Computed values

## L10 CoPt
PBEsol results
ħω_p,c: 6.609 eV
product of resistivity and electron mean free path, averaged over directions: 5.833 10⁻¹⁶ Ω m²
bulk resistivity × MFP, basal plane: 5.454 10⁻¹⁶ Ω m²
ρλ along the c-axis: 6.772 10⁻¹⁶ Ω m²

## NiMn intermetallic [P4/mmm], on the lattice of NiPt
PBEsol results
ħω_p,c: 6.366 eV
product of resistivity and electron mean free path, averaged over directions: 8.249 10⁻¹⁶ Ω m²
bulk resistivity × MFP, basal plane: 9.862 10⁻¹⁶ Ω m²
ρλ along the c-axis: 6.215 10⁻¹⁶ Ω m²

## L10 FePd [P4/mmm]
PBE results
ħω_p,c: 6.292 eV
product of resistivity and electron mean free path, averaged over directions: 8.066 10⁻¹⁶ Ω m²
bulk resistivity × MFP, basal plane: 7.604 10⁻¹⁶ Ω m²
ρλ along the c-axis: 9.181 10⁻¹⁶ Ω m²

## CoPdNi [P3m1]
PBEsol results
ħω_p,c: 5.555 eV
product of resistivity and electron mean free path, averaged over directions: 5.885 10⁻¹⁶ Ω m²
bulk resistivity × MFP, basal plane: 5.023 10⁻¹⁶ Ω m²
ρλ along the c-axis: 8.964 10⁻¹⁶ Ω m²

## AlB2-type CrB2 [P6/mmm], at 4 GPa
PBE results
ħω_p,c: 6.356 eV
product of resistivity and electron mean free path, averaged over directions: 6.302 10⁻¹⁶ Ω m²
bulk resistivity × MFP, basal plane: 6.982 10⁻¹⁶ Ω m²
ρλ along the c-axis: 5.274 10⁻¹⁶ Ω m²

## CoCu intermetallic [P4/nmm]
PBEsol results
ħω_p,c: 5.738 eV
product of resistivity and electron mean free path, averaged over directions: 6.395 10⁻¹⁶ Ω m²
bulk resistivity × MFP, basal plane: 5.716 10⁻¹⁶ Ω m²
ρλ along the c-axis: 8.387 10⁻¹⁶ Ω m²